Simulation summary

Within HSE06 on r2SCAN geometries, an O atom (bonded to 1 In, 1 Ga and 1 Zn at 1.82 to 2.08 Å) in amorphous oxide with a metal composition of In:Ga:Zn = 1:3:6 (defect-free, quenched sample 2) (remark: such values missed their lab check; a learned potential made the glass) is found to have a ¹⁷O quadrupolar coupling constant C_Q of 5.49 MHz.
Within HSE06 on r2SCAN geometries, an O atom (bonded to 2 In and 1 Ga at 1.85 to 2.08 Å) in amorphous In-Ga-Zn oxide (In:Ga:Zn = 3:1:2) (defect-free, quenched sample 5) (remark: such values missed their lab check; a learned potential made the glass) is found to have a ¹⁷O quadrupolar coupling constant C_Q of 5.07 MHz.
Within LAK on r2SCAN geometries, an O atom (neighbours Zn at 2.13 Å (which has 4 O), In at 2.16 Å (5 O), In at 2.16 Å (4 O), In at 2.28 Å (5 O); 2.83 Å from the defect) at an O vacancy (charge +2; the missing O was bonded to 3 In; nearest metals In at 2.2 Å, In at 2.3 Å, In at 2.4 Å, Zn at 2.8 Å and Ga at 3.4 Å) in amorphous InGaZnO4 (cooled at 3 K/ps) (remark: such values missed their lab check; a learned potential made the glass; includes a lasting rearrangement of the glass) is found to have a ¹⁷O quadrupolar coupling constant C_Q of -3.18 MHz and an EFG asymmetry parameter η of 0.84.
Within LAK on r2SCAN geometries, an O atom (bonded to 2 In and 2 Ga; 3.01 Å from the defect) at an O vacancy (charge +2; the missing O was bonded to 1 In and 2 Ga; nearest metals Ga at 1.8 Å, Ga at 2.2 Å, In at 2.7 Å, Ga at 3.5 Å and Ga at 3.5 Å) in amorphous ternary oxide containing indium and gallium in a mole ratio of 1 to 2 (remark: such values missed their lab check; a learned potential made the glass; includes a lasting rearrangement of the glass) is found to have a ¹⁷O quadrupolar coupling constant C_Q of -3.38 MHz.
Within HSE06 on r2SCAN geometries, an O atom (bonded to 4 In; 3.77 Å from the defect) at interstitial H (charge +1; as a hydroxyl; nearest metals In at 2.9 Å, In at 2.9 Å, In at 2.9 Å, In at 3.1 Å and In at 3.1 Å) in amorphous In2O3 (remark: such values missed their lab check; a learned potential made the glass) is found to have a ¹⁷O quadrupolar coupling constant C_Q of 1.17 MHz.
Within r²SCAN, an O atom (bonded to 2 In, 1 Ga and 1 Zn at 1.96 to 2.53 Å) in amorphous oxide with a metal composition of In:Ga:Zn = 5:1:3 (defect-free, quenched sample 4) (remark: such values missed their lab check; a learned potential made the glass; the sign means little, as η is near 1) is found to have a ¹⁷O quadrupolar coupling constant C_Q of 2.69 MHz and an EFG asymmetry parameter η of 0.95.
An O atom (bonded to 2 Ga and 2 Zn; to 1 In, 2 Ga and 1 Zn without the defect; 3.34 Å from the defect) at an O vacancy holding one H (charge -1; as H on metal; the missing O was bonded to 1 In, 1 Ga and 1 Zn; nearest metals Zn at 1.8 Å, In at 1.8 Å, In at 2.8 Å, In at 2.9 Å and Ga at 3.1 Å) in amorphous oxide with a metal composition of In:Ga:Zn = 4:2:3 was studied in LAK on r2SCAN geometries (remark: such values missed their lab check; a learned potential made the glass; metals trap two of the electrons, and in HSE06 such forms are almost never as stable as charge +1), where its ¹⁷O quadrupolar coupling constant C_Q equals -2.31 MHz.
Within LAK on r2SCAN geometries, an O atom (bonded to 2 In, 1 Ga and 1 Zn; 3.29 Å from the defect) at an O vacancy (charge 0; the missing O was bonded to 2 In and 1 Zn; nearest metals In at 1.7 Å, Zn at 1.8 Å, In at 1.9 Å, In at 3.3 Å and Zn at 3.3 Å) in amorphous oxide with a metal composition of In:Ga:Zn = 3:1:1 (remark: such values missed their lab check; a learned potential made the glass; it may ionize in a larger cell; includes a lasting rearrangement of the glass) is found to have a ¹⁷O quadrupolar coupling constant C_Q of -2.37 MHz.
Within HSE06 on r2SCAN geometries, an O atom (bonded to 2 In and 2 Zn; 3.37 Å from the defect) at interstitial H (charge -1; as a hydroxyl; nearest metals Zn at 2.4 Å, Zn at 2.4 Å, Zn at 2.5 Å, In at 2.7 Å and In at 3.0 Å) in amorphous ternary oxide containing indium and zinc in a mole ratio of 1 to 1 (remark: such values missed their lab check; a learned potential made the glass; it may ionize in a larger cell; metals trap two of the electrons, and in HSE06 such forms are almost never as stable as charge +1) is found to have a ¹⁷O quadrupolar coupling constant C_Q of 2.55 MHz.
An O atom (bonded to 3 Ga; 2.60 Å from the defect) at an O vacancy holding one H (charge +1; as H on metal; the missing O was bonded to 3 Ga; nearest metals Ga at 1.7 Å, Ga at 2.0 Å, Ga at 2.7 Å, Zn at 3.2 Å and Zn at 3.2 Å) in amorphous ternary oxide containing gallium and zinc in a mole ratio of 1 to 1 was studied in r²SCAN (remark: such values missed their lab check; a learned potential made the glass), where its ¹⁷O quadrupolar coupling constant C_Q equals 4.75 MHz and its EFG asymmetry parameter η equals 0.58.
An O atom (bonded to 2 In and 2 Zn; 3.13 Å from the defect) at interstitial H (charge +1; as a hydroxyl; nearest metals Zn at 2.5 Å, Zn at 2.5 Å, Zn at 2.5 Å, Zn at 2.6 Å and Zn at 2.7 Å) in amorphous ternary oxide containing indium and zinc in a mole ratio of 1 to 3 was studied in LAK on r2SCAN geometries (remark: such values missed their lab check; a learned potential made the glass), where its ¹⁷O quadrupolar coupling constant C_Q equals -1.78 MHz.
Within HSE06 on r2SCAN geometries, an O atom (bonded to 2 Ga and 1 Zn; 2.45 Å from the defect) at interstitial H (charge -1; as a hydroxyl; nearest metals Ga at 2.4 Å, Ga at 2.4 Å, Ga at 2.5 Å, Ga at 2.5 Å and Ga at 2.6 Å) in amorphous ternary oxide containing gallium and zinc in a mole ratio of 2 to 1 (remark: such values missed their lab check; a learned potential made the glass; metals trap two of the electrons, and in HSE06 such forms are almost never as stable as charge +1) is found to have a ¹⁷O quadrupolar coupling constant C_Q of 6.03 MHz.
Within r²SCAN, an O atom (bonded to 2 In and 1 Zn; 3.17 Å from the defect) at interstitial H (charge -1; as H on metal; nearest metals In at 1.8 Å, In at 2.1 Å, Zn at 2.2 Å, Zn at 2.8 Å and Ga at 3.0 Å) in amorphous oxide with a metal composition of In:Ga:Zn = 4:1:1 (remark: such values missed their lab check; a learned potential made the glass; the structure isn't a minimum in HSE06; usually not the lowest form at this charge) is found to have a ¹⁷O quadrupolar coupling constant C_Q of 2.10 MHz and an EFG asymmetry parameter η of 0.57.
An O atom (bonded to 1 In and 2 Ga; 3.33 Å from the defect) at an O vacancy (charge +2; the missing O was bonded to 2 In and 1 Zn; nearest metals In at 2.5 Å, In at 2.5 Å, Zn at 2.6 Å, Ga at 2.7 Å and Ga at 3.4 Å) in amorphous oxide with a metal composition of In:Ga:Zn = 2:1:1 was studied in r²SCAN (remark: such values missed their lab check; a learned potential made the glass), where its ¹⁷O quadrupolar coupling constant C_Q equals 5.83 MHz and its EFG asymmetry parameter η equals 0.62.
An O atom (bonded to 2 Ga and 2 Zn; 3.13 Å from the defect) at an O vacancy (charge +2; the missing O was bonded to 1 In, 1 Ga and 2 Zn; nearest metals Zn at 1.7 Å, Zn at 2.1 Å, Ga at 2.3 Å, In at 2.7 Å and Zn at 3.1 Å) in amorphous oxide with a metal composition of In:Ga:Zn = 1:1:4 was studied in LAK on r2SCAN geometries (remark: such values missed their lab check; a learned potential made the glass), where its ¹⁷O quadrupolar coupling constant C_Q equals -1.88 MHz.
An O atom (bonded to 3 In; 2.55 Å from the defect) at an O vacancy (charge +2; the missing O was bonded to 3 In; nearest metals In at 2.3 Å, In at 2.3 Å, In at 2.5 Å, In at 3.1 Å and In at 3.2 Å) in amorphous In-Ga-Zn oxide (In:Ga:Zn = 10:1:1) was studied in HSE06 on r2SCAN geometries (remark: such values missed their lab check; a learned potential made the glass), where its ¹⁷O quadrupolar coupling constant C_Q equals 5.14 MHz.
An O atom (bonded to 1 In, 1 Ga and 1 Zn; 3.12 Å from the defect) at an O vacancy holding one H (charge +1; as H on metal; the missing O was bonded to 1 In, 1 Ga and 2 Zn; nearest metals Ga at 1.7 Å, Zn at 2.1 Å, Zn at 2.3 Å, In at 2.8 Å and Ga at 3.5 Å) in amorphous oxide with a metal composition of In:Ga:Zn = 1:3:2 was studied in LAK on r2SCAN geometries (remark: such values missed their lab check; a learned potential made the glass), where its ¹⁷O quadrupolar coupling constant C_Q equals 4.96 MHz.
An O atom (bonded to 1 In and 3 Zn; 3.46 Å from the defect) at interstitial H (charge +1; as a hydroxyl; nearest metals Zn at 2.5 Å, Zn at 2.5 Å, Zn at 2.6 Å, Zn at 2.7 Å and Zn at 2.8 Å) in amorphous ternary oxide containing indium and zinc in a mole ratio of 1 to 5 was studied in HSE06 on r2SCAN geometries (remark: such values missed their lab check; a learned potential made the glass; includes a lasting rearrangement of the glass), where its ¹⁷O quadrupolar coupling constant C_Q equals 4.34 MHz.
An O atom (bonded to 2 In and 2 Zn; 4.00 Å from the defect) at an O vacancy holding one H (charge +1; as H on metal; the missing O was bonded to 2 Ga and 1 Zn; nearest metals Ga at 1.7 Å, Ga at 1.9 Å, Zn at 2.0 Å, In at 3.2 Å and Zn at 3.4 Å) in amorphous oxide with a metal composition of In:Ga:Zn = 1:1:2 was studied in HSE06 on r2SCAN geometries (remark: such values missed their lab check; a learned potential made the glass), where its ¹⁷O quadrupolar coupling constant C_Q equals -2.08 MHz.
Within HSE06 on r2SCAN geometries, an O atom (bonded to 3 Ga; 2.95 Å from the defect) at an O vacancy (charge +2; the missing O was bonded to 2 Ga and 1 Zn; nearest metals Zn at 2.1 Å, Ga at 2.7 Å, Ga at 2.9 Å, Ga at 3.3 Å and Ga at 3.3 Å) in amorphous oxide with a metal composition of In:Ga:Zn = 1:2:1 (remark: such values missed their lab check; a learned potential made the glass; includes a lasting rearrangement of the glass) is found to have a ¹⁷O quadrupolar coupling constant C_Q of 6.06 MHz.
Within LAK on r2SCAN geometries, an O atom (neighbours Zn at 1.88 Å (which has 4 O), In at 2.02 Å (5 O), In at 2.12 Å (6 O); 3.77 Å from the defect) at an O vacancy holding one H (charge +1; as H on metal; the missing O was bonded to 1 In, 1 Ga and 2 Zn; nearest metals Zn at 1.9 Å, In at 2.0 Å, Ga at 2.9 Å, Zn at 3.5 Å and Zn at 3.6 Å) in amorphous In-Ga-Zn oxide (In:Ga:Zn = 5:1:6) (remark: such values missed their lab check; a learned potential made the glass; includes a lasting rearrangement of the glass; the sign means little, as η is near 1) is found to have a ¹⁷O quadrupolar coupling constant C_Q of 3.79 MHz and an EFG asymmetry parameter η of 0.94.
An O atom (bonded to 2 In and 2 Ga; 3.35 Å from the defect) at interstitial H (charge -1; as a hydroxyl; nearest metals Ga at 2.3 Å, In at 2.5 Å, In at 2.7 Å, In at 2.7 Å and In at 2.9 Å) in amorphous ternary oxide containing indium and gallium in a mole ratio of 1 to 1 was studied in LAK on r2SCAN geometries (remark: such values missed their lab check; a learned potential made the glass; metals trap two of the electrons, and in HSE06 such forms are almost never as stable as charge +1), where its ¹⁷O quadrupolar coupling constant C_Q equals -2.31 MHz.
An O atom (bonded to 3 In and 1 Ga; to 2 In and 1 Ga without the defect; 2.39 Å from the defect) at an O vacancy holding two H (charge 0; as two H on metals; the missing O was bonded to 2 In and 2 Ga; nearest metals Ga at 2.1 Å, In at 2.1 Å, Ga at 2.2 Å, In at 2.5 Å and Ga at 3.3 Å) in amorphous ternary oxide containing indium and gallium in a mole ratio of 3 to 1 was studied in r²SCAN (remark: such values missed their lab check; a learned potential made the glass), where its ¹⁷O quadrupolar coupling constant C_Q equals 2.24 MHz and its EFG asymmetry parameter η equals 0.17.
An O atom (bonded to 2 Ga and 1 Zn; to 2 Ga and 2 Zn without the defect; 3.72 Å from the defect) at interstitial H (charge +1; as a hydroxyl; nearest metals Ga at 2.3 Å, Ga at 2.4 Å, Zn at 2.4 Å, Ga at 2.7 Å and Ga at 2.8 Å) in amorphous Ga-Zn oxide (Ga:Zn = 5:1) was studied in r²SCAN (remark: such values missed their lab check; a learned potential made the glass), where its ¹⁷O quadrupolar coupling constant C_Q equals -5.56 MHz and its EFG asymmetry parameter η equals 0.35.